DFT results

Calculations on a (10-10)-oriented Cd6SSe5 surface (P31m) (film thickness 6.4 Å) with HSE06 hybrid DFT yield an E_surf of 0.3 J/m^2.
With r2SCAN meta-GGA, we obtain for a (10-10)-oriented Na3Sr3Sb2Bi surface (P-62m) (film thickness 21.3 Å) a computed energy band gap of 0.8 eV.
With HSE06 hybrid DFT, we obtain for neutral arsenic on the indium site (site 1 of 2) in Ga2In4P3As3 (P-4m2) (supercell size: 24 atoms) a computed maximum gap around the Fermi energy of 0.573 eV and a computed highest occupied to lowest unoccupied eigenvalue gap of 0.573 eV.
With HSE06 hybrid DFT, we obtain for a (101)-oriented Au4Pd2Ca surface (I4/mmm) (film thickness 12.7 Å) (remark: doubtful) an electronic DOS in a window of about ±0.2 eV centered on the Fermi energy of 0.204 states/eV per atom.
With r2SCAN meta-GGA, we obtain for a neutral Sn vacancy in MgPtSn (F-43m) (24-atom cell) (remark: doubtful) an electronic DOS in a window of about ±0.4 eV centered on the Fermi energy of 0.449 states/eV per atom.
With GGA-PBEsol, we obtain for CoAuIn2Sb2 (R-3m) an atomic volume of 22 Å^3/atom.
Calculations on InAgAu (P4/nmm) with BEEF-vdW (remark: doubtful: it includes the strain energy of another functional's geometry) yield a formation energy from the elements of 0.0 eV/atom.
With r2SCAN meta-GGA, we obtain for a (100) film of CuNiLaSi2 (approximately 8 Å thick, indexed in the ordered unit cell, with Zn on the outermost Cu sites) an electronic DOS in a window of about ±0.2 eV centered on the Fermi energy of 0.456 states/eV per atom.
Calculations on Al2TaTi3C2 (P3m1) with HSE06 hybrid DFT yield an electronic DOS in a window of about ±0.4 eV centered on the Fermi energy of 0.264 states/eV per atom.
Calculations on Fe7Mn (I4/mmm) with r2SCAN meta-GGA yield an electronic DOS in a window of about ±0.2 eV centered on the Fermi energy of 0.704 states/eV per atom, a spin polarization ratio near the Fermi energy of -65.19 % and a largest single-site spin moment (m_max) of 3.508 μ_B.
Calculations on a (100)-oriented Cu8Fe surface (I4/mmm) (film thickness 7.6 Å) with EV93 (remark: not the ground state) yield a net magnetization of 0.3 μB per atom.
Calculations on germanium-site bismuth (site 1 of 2) in Pd2Ge (P31m) (1 out of 9) with rev-vdW-DF2 yield an electronic DOS in a window of about ±0.4 eV centered on the Fermi energy of 0.220 states/eV per atom.
Calculations on a (010)-oriented InBi3S6 surface (P21/m) (film thickness 6.0 Å) with HSEsol yield a computed energy band gap of 2.0 eV.
With MS2, we obtain for Si substituting for N (site 2 of 2) in orthorhombic MgGeN2 (Pna21) (1 in 16) (remark: doubtful: it includes the strain energy of another functional's geometry) a substitution energy of 4.8 eV.
Calculations on a (110) film of BiAgMg (about 12 Å thick, with gold in place of the outermost silver) with optB88-vdW yield a computed energy band gap of 0.0 eV.
Calculations on the neutral tin vacancy in SnGe7 (Imm2) (supercell size: 32 atoms) with GFN1-xTB (tight binding) yield an electronic DOS in a window of about ±0.4 eV centered on the Fermi energy of 0.274 states/eV per atom.